We ran r2SCAN meta-GGA on a (10-10)-oriented surface of Lu3Hg5Tl (P63/mcm) and found that its r2SCAN molecular adsorption energy of H2 is -0.22 eV.
When KGe3As3 (Pnma) is calculated with HSE06 hybrid DFT, the calculated bandgap is 1.5 eV.
We ran r2SCAN meta-GGA on a (0001)-oriented surface of Y7MnIn8Te16 (R-3m) and found that its surface formation energy is 0.2 J m-2.
When a (310)-oriented surface of K2Pb2Te3 (C2/c) is calculated with r2SCAN+rVV10, the surface formation energy is 0.3 J m-2.
When Sc3SnO (P4/mbm) is calculated with r2SCAN meta-GGA, the mass density is 5.07 g/cm^3, the decomposition energy (negative if stable) is 61 meV atom⁻¹, the cohesive energy per atom is 5.27 eV atom⁻¹ and the density of states at the Fermi energy is 0.60 per eV per atom.
We ran RPBE on a (100)-oriented surface of Ni3InN (Pm-3m) and found that its energy of adsorption of CO (GGA-RPBE) is -1.24 eV.
We ran r2SCAN, against HSE06's band edges on interstitial Ag in beta-Si3N4 (P63/m) and found that its depth of the donor charge transition level from the CBM is 1.31 eV, its acceptor CTL w.r.t. VBM is 4.65 eV and its depth ΔE of the deepest defect level from the closer of Ec and Ev is 1.31 eV.
We ran r2SCAN+rVV10 on a (110)-oriented surface of orthorhombic ZnSnN2 (Pna21) (remark: may be polar) and found that its surface formation energy is 1.8 J m-2.
We ran r2SCAN meta-GGA on ZnBe2Te3 (Cc) and found that its mh* along the heaviest direction is 0.59 mₑ, its splitting between the top two valence bands at the VBM is 0.01 eV, its smallest energy separation to the next band among states near the valence band maximum is 0.00 eV and its energy separation between the VBM and the opposite-spin valence band edge is 0.00 eV.
We ran r2SCAN meta-GGA on CuZr4Se8 (F-43m) and found that its volume is 25 A^3/atom.
We ran DFT (PBEsol) on W15Mo16Fe (F-43m) and found that its magnetic moment per atom is 0.1 Bohr magnetons per atom.
We ran r2SCAN+rVV10 on Cs2GeO2Se (P-1) and found that its magnetic moment per atom is 0.0 Bohr magnetons per atom.
We ran the study of a defect (r2SCAN, against HSE06's band edges, with one trapped carrier's self-interaction removed) on interstitial P in Bi2MoO6 (Aea2) and found that its E_f(defect) at EF = (EV + EC)/2 for the most favorable chemical potentials is -0.65 eV and its formation energy of the interstitial with the Fermi level at midgap, referenced to the pure element is -3.81 eV.
When Li4Hf3S8 (R-3m) is calculated with r2SCAN+rVV10, without spin-orbit coupling, averaged at 300 K, over all directions, the average hole effective mass is 1.08 mₑ.
When Fe3Rh3Si2 (Pmmm) is calculated with r2SCAN meta-GGA, the largest local moment is 3.22 μ_B, the magnetisation μ0M is 1.20 T, the absolute value of the spin polarization at EF is 9 % and the min(E_non-FM) − EFM is 7 meV per magnetic atom.
When Gd2Pd2In (P4/mbm) is calculated with r2SCAN meta-GGA, the compression modulus is 89 GPa.
When a (100)-oriented surface of La3SbI3 (I4132) is calculated with r2SCAN meta-GGA (remark: on (100), next to La), the dissociation barrier of adsorbed H2 (r2SCAN) is 0.69 eV, the dissociative adsorption barrier of gas-phase H2 (r2SCAN) is 0.49 eV, the r2SCAN dissociative adsorption energy of H2 (adjacent fragments) is -0.05 eV and the r2SCAN TS energy for H2 dissociation relative to the gas-phase molecule and clean surface is 0.49 eV.
We ran r2SCAN+rVV10 on Sc4Mg3 (I4/mmm) and found that its elongation of the Wulff polyhedron is 1, its flatness of the equilibrium crystal shape is 1.371, its percentage area of the main crystallographic form in the equilibrium habit is 30 %, its weighted surface energy of the Wulff shape is 1.14 J m-2, its formation energy of a 5 nm nanoparticle is 0.186 eV atom⁻¹ and its ECS sphericity is 0.91.
When HfTiRe (Imma) is calculated with r2SCAN meta-GGA, the magnetic moment per atom is 0.0 Bohr magnetons per atom.
We ran r2SCAN meta-GGA on AgZnGaTe3 (Cm) and found that its calculated bandgap is 0.5 eV.
We ran r2SCAN meta-GGA on LuPdAl (Imma) and found that its magnetic moment per atom is 0.0 Bohr magnetons per atom.
When a (10-11)-oriented surface of Hf2ZnAl3 (R-3m) is calculated with PET-MAD, on structures that it relaxed and DFT didn't (remark: on the Hf side of (10−11), next to Hf), the Ea(CH4(g) dissociative adsorption, MLIP//MLIP) is 0.149 eV, the dissociation barrier of adsorbed CH4 (MLIP, on MLIP-relaxed structures) is 0.64 eV and the transition-state energy ETS for dissociative adsorption of CH4 (ML force field for both relaxation and energies) is 0.15 eV.
When kesterite Cu2ZnSnSe4 (I-4) is calculated with r2SCAN meta-GGA, the modulus of rigidity (G) is 27 GPa and the elastic modulus (E) is 71 GPa.
When the (211) surface of Pr3Si2 (P4/mbm) is calculated with r2SCAN meta-GGA, the work function Φ is 3.0 eV.